{"formula": "Rb2KF3", "sg": "Immm", "xc": "HSE06", "theoretical minimum vertical gap between the valence and conduction bands [eV]": 7.78, "theoretical energy gap including spin-orbit interaction [eV]": 7.78}
{"formula": "Ca6InO8", "sg": "Fm-3m", "xc": "r2SCAN", "3d-projected local density of states at the Fermi level per eV per calcium atom": 0.028, "5s-projected local density of states at the Fermi level per eV per indium atom": 0.001, "5p-projected local density of states at the Fermi level per eV per indium atom": 0.006, "2p-projected local density of states at the Fermi level per eV per oxygen atom": 0.53}
{"formula": "BaSr2(PO4)2", "sg": "R-3m", "xc": "r2SCAN", "shortest P–O distance [Å]": 1.54, "shortest Sr–O distance [Å]": 2.55, "shortest Ba–O distance [Å]": 2.69}
{"formula": "Ca3H5Cl", "sg": "Cmcm", "xc": "HSE06", "theoretical minimum vertical gap between the valence and conduction bands [eV]": 3.28, "theoretical energy gap including spin-orbit interaction [eV]": 2.97}
{"formula": "RbK2AsCl6", "sg": "R3", "xc": "r2SCAN+rVV10", "E_hull [meV atom⁻¹]": 69, "cohesive energy (E_coh) [eV per atom]": 3.06, "density [g/cm3]": 2.39}
{"formula": "La2TiCo16", "sg": "R3m", "xc": "r2SCAN", "mean atomic volume [Å³/atom]": 13.4}
{"formula": "NiPt2", "sg": "Immm", "xc": "r2SCAN", "main component Vzz of the EFG tensor at Ni [×10²¹ V/m²]": 3.71, "asymmetry parameter of the electric field gradient at Ni": 0.59, "magnitude of the Ni quadrupole coupling constant [MHz]": 14.5, "max. NQR freq. (Ni) [MHz]": 7.67}
{"formula": "Ta5Cr4Ru", "sg": "P4/mmm", "xc": "r2SCAN", "interband part of Im ε(ω) at a photon energy of 3 eV": 24, "interband part of Im ε(ω) at a photon energy of 5 eV": 14}
{"formula": "Y2MgRh4Ga3", "sg": "P-4m2", "xc": "r2SCAN", "spectral width of the indefinite-permittivity range [eV]": 0.00, "average imaginary part of the interband relative permittivity (800–2500 nm)": 37}
{"formula": "Y4PtPSe2", "sg": "P2/m", "xc": "r2SCAN", "4d-projected local density of states at the Fermi level per eV per yttrium atom": 0.96, "5d-projected local density of states at the Fermi level per eV per platinum atom": 0.16, "3p-projected local density of states at the Fermi level per eV per phosphorus atom": 0.10, "4p-projected local density of states at the Fermi level per eV per selenium atom": 0.072}
{"formula": "LuPd2Si2", "sg": "I4/mmm", "xc": "r2SCAN", "magnitude of the Pd quadrupole coupling constant [MHz]": 19.9, "max. NQR freq. (Pd) [MHz]": 5.96, "main component Vzz of the EFG tensor at Si [×10²¹ V/m²]": 0.07, "asymmetry parameter of the electric field gradient at Si": 0.00}
{"formula": "Ca2Pt2In3Sn", "sg": "Cm", "xc": "r2SCAN", "mean Bader atomic volume of calcium [Å^3]": 14.2, "mean Bader atomic volume of platinum [Å^3]": 27.7, "mean Bader atomic volume of indium [Å^3]": 23.9, "mean Bader atomic volume of tin [Å^3]": 25.6}
{"formula": "filled skutterudite NdFe4Sb12", "xc": "r2SCAN", "remark": "metallic, and in good metals electrons carry most of the heat", "B/G": 1.27, "longitudinal wave velocity [km s⁻¹]": 4.46, "transverse wave speed cT [km s⁻¹]": 2.76, "Debye velocity [km s⁻¹]": 3.05, "Debye temperature θD [K]": 320, "theoretical minimum κL [W m-1 K-1]": 0.69}
{"formula": "C3H9F6N3O2V2", "sg": "P2221", "xc": "r2SCAN+U+rVV10", "electron effective mass [m_0]": 8.10}
{"formula": "Sn2SbTe", "sg": "I41/amd", "xc": "r2SCAN+rVV10", "mean Bader atomic volume of tin [Å^3]": 25.5, "mean Bader atomic volume of antimony [Å^3]": 32.7, "mean Bader atomic volume of tellurium [Å^3]": 35.4}
{"formula": "Nb4AgAu5", "sg": "P4/mmm", "xc": "r2SCAN", "mean Bader atomic volume of niobium [Å^3]": 14.5, "mean Bader atomic volume of silver [Å^3]": 16.3, "mean Bader atomic volume of gold [Å^3]": 19.9}